Compound & Space group & Case & Functional & Remark & Result \\
\hline
hydroxylated (001) face of anatase-phase TiO2 bearing 4.7 terminal OH groups per square nanometer & - & O atom (in C2F3O2; bonded to C, and to Ti of the surface) of the adsorbed product of the step OH* + CF3COOH → O2CCF3* + H2O, coverage = 0.78/nm2 & r²SCAN+rVV10 & the real surface's full reconstruction is left out; the product may have lower forms & bond length O-C 1.29 Å; bond length O-Ti (to the surface) 1.89 Å; height above the adsorbate-free surface's top heavy atom 0.2 Å \\
α-cristobalite SiO2(101) surface with 4.9 Si-CH3 groups per nm² & - & O atom (in CO2; bonded to C) of reacted CO2 (turned into C2H3O2 (with CH3 from the slab, on Si)), coverage = 0.61/nm2 & r²SCAN+rVV10 & other products may be lower & bond length O-C 1.20 Å; height above the adsorbate-free surface's top heavy atom 0.2 Å \\
bare alpha-Al2O3 (0001) & - & O atom (bonded to C, and to Al of the surface; one of 2 alike) of intact adsorbed CO2, coverage = 0.73/nm2 & r²SCAN+rVV10 & - & bond length O-C 1.23 Å; bond length O-Al (to the surface) 2.01 Å; height above the adsorbate-free surface's top heavy atom 1.8 Å \\
Mo(110)-(2×1)-O (θ = 1/2, 3-fold hollow sites) & - & O atom (in C2F3O2; bonded to C, and to 3 Mo of the surface) of reacted CF3COOH (split into C2F3O2 (on Mo) and H (on Mo)), coverage = 0.89/nm2 & r²SCAN+rVV10 & other products may be lower & bond length O-C 1.35 Å; shortest bond length O-Mo (to the surface) 2.14 Å; longest bond length O-Mo (to the surface) 2.34 Å; height above the adsorbate-free surface's top heavy atom 0.4 Å \\
bare Cu(111) surface & - & O atom (bonded to C, and to Cu of the surface) of intact adsorbed acetone, coverage = 1.14/nm2 & r²SCAN+rVV10 & - & bond length O-C 1.23 Å; bond length O-Cu (to the surface) 2.07 Å; height above the adsorbate-free surface's top heavy atom 2.1 Å \\
Si0.5Ge0.5(100)-(2×1) with the dangling bond of every dimer atom saturated by one H & - & O atom (in C2H5O; bonded to C, and to Si of the surface) of reacted MeCHO (turned into C2H5O (with H from the slab, on Si)), coverage = 0.82/nm2 & r²SCAN+rVV10 & one random arrangement of the alloy; other products may be lower & bond length O-C 1.43 Å; bond length O-Si (to the surface) 1.65 Å; height above the adsorbate-free surface's top heavy atom 1.5 Å \\
bare TiN(100) surface & - & O atom (bonded to C, and to Ti of the surface) of intact adsorbed MeCHO, coverage = 0.86/nm2 & r²SCAN+rVV10 & - & bond length O-C 1.43 Å; bond length O-Ti (to the surface) 1.83 Å; height above the adsorbate-free surface's top heavy atom 1.9 Å \\
bare monoclinic HfO2(-111) & - & O atom (bonded to C, and to Hf of the surface) of intact adsorbed acetic acid, coverage 0.76 per nm² & r²SCAN+rVV10 & at best metastable, as a reacted form is lower & bond length O-C 1.33 Å; bond length O-Hf (to the surface) 2.10 Å; height above the adsorbate-free surface's top heavy atom 0.6 Å \\
bare Si(100) in the p(2×2) buckled-dimer reconstruction & - & O atom (bonded to C; 4.3 Å above the adsorbate-free surface's top heavy atom; one of 3 alike) of intact adsorbed W(CO)6, coverage = 0.85/nm2 & r²SCAN+rVV10 & at best metastable, as a reacted form is lower & bond length O-C 1.14 Å \\
gaseous dicarbonyl(cyclopentadienyl)(ethyl)ruthenium (RuCpEt(CO)2) & - & O atom (bonded to C; one of 2 alike), molecule in vacuo & r²SCAN+rVV10 & - & bond length O-C 1.15 Å \\
amorphous InGaZnO4 bearing 6.9 OH groups per square nanometer & - & O atom (in CO; bonded to C, and to Zn of the surface) of reacted CO (turned into CHO2 (with OH from the slab, on In and Zn)), coverage = 0.86/nm2 & r²SCAN+rVV10 & one small patch, and a learned potential made the glass; the surface is metastable, as it has a lower form; other products may be lower & bond length O-C 1.22 Å; bond length O-Zn (to the surface) 2.26 Å; height above the adsorbate-free surface's top heavy atom -0.3 Å \\
clean C54-TiSi2(001) slab & - & O atom (bonded to C, and to Ti of the surface; one of 2 alike) of intact adsorbed W(CO)6, coverage = 0.64/nm2 & r²SCAN+rVV10 & the thin slab distorts; the surface is metastable, as it has a lower form; at best metastable, as a reacted form is lower & bond length O-C 1.40 Å; bond length O-Ti (to the surface) 1.89 Å; height above the adsorbate-free surface's top heavy atom 1.8 Å \\
bare RuAl(110) & - & O atom (bonded to C, and to Ru of the surface; one of 3 alike) of intact adsorbed dicobalt hexacarbonyl tert-butylacetylene, coverage 1.00 per nm² & r²SCAN+rVV10 & at best metastable, as a reacted form is lower & bond length O-C 1.23 Å; bond length O-Ru (to the surface) 2.24 Å; height above the adsorbate-free surface's top heavy atom 2.3 Å \\
4H-silicon carbide & P6_3mc & (O(i)–Cl(C)) defect complex, polytype 4H, defect charge +3, local symmetry C1 & PBEsol at r²SCAN's lattice & the structure may be metastable in r2SCAN & bond length O-C (at the defect) 1.423 Å \\
bare Ru(0001) surface & - & O atom (in C13H17HfO; bonded to C and Hf, and to Ru of the surface) of reacted Hf(MeCp)2Me(OMe) (split into C13H17HfO (on Ru) and CH3 (on Ru)), coverage = 0.63/nm2 & r²SCAN+rVV10 & other products may be lower & bond length O-C 1.41 Å; bond length O-Hf 2.03 Å; bond length O-Ru (to the surface) 2.21 Å; height above the adsorbate-free surface's top heavy atom 2.2 Å \\
Ir(111) with one fcc-bound O atom per four top-layer Ir atoms (2×2 periodicity) & - & O atom (in CO; bonded to C) of reacted Mo(CO)6 (split into C5MoO5 (on Ir and O) and CO (on Ir)), coverage = 0.98/nm2 & r²SCAN+rVV10 & other products may be lower & bond length O-C 1.18 Å; height above the adsorbate-free surface's top heavy atom 1.5 Å \\
(0001) face of beta-Si3N4 bearing 6.0 NH2 and 6.0 NH species per square nanometre & - & O atom (bonded to C; accepting an H bond from N, accepting an H bond from O) of intact adsorbed hexafluoroacetylacetone (enol), coverage = 0.67/nm2 & r²SCAN+rVV10 & at best metastable, as a reacted form is lower & bond length O-C 1.28 Å; hydrogen-bond length from H to its acceptor (accepted from N) 1.91 Å; hydrogen-bond length from H to its acceptor (accepted from O) 1.47 Å; height above the adsorbate-free surface's top heavy atom 2.6 Å \\
AlN(0001), with NH2 on three in four of the top Al atoms and NH3 on the rest & - & O atom (in C5HF6O2, which has no bond to the surface; bonded to C; accepting an H bond from N; one of 2 alike) of reacted hexafluoroacetylacetone (enol) (split into C5HF6O2 (with no bond to the surface) and H (on N)), coverage 1.00 per nm² & r²SCAN+rVV10 & the slab has an unscreened polarization field; other products may be lower & bond length O-C 1.23 Å; hydrogen-bond length from H to its acceptor (accepted from N) 2.12 Å; height above the adsorbate-free surface's top heavy atom 2.4 Å \\
hydroxylated (-111) face of monoclinic-phase ZrO2 bearing 4.5 bridging OH groups per square nanometer & - & O atom (in CHO2; bonded to C, and to Zr of the surface; one of 2 alike) of reacted HCOOH (split into CHO2 (on Zr) and H (on O)), coverage = 0.75/nm2 & r²SCAN+rVV10 & other products may be lower & bond length O-C 1.24 Å; bond length O-Zr (to the surface) 2.25 Å; height above the adsorbate-free surface's top heavy atom 0.9 Å \\
bare CoSi2(111), ending in a Si-Co-Si trilayer & - & O atom (in CO; bonded to C) of reacted COS (split into CO (on Co) and S (on Co and Si)), coverage 0.91 per nm² & r²SCAN+rVV10 & other products may be lower & bond length O-C 1.15 Å; height above the adsorbate-free surface's top heavy atom 2.6 Å \\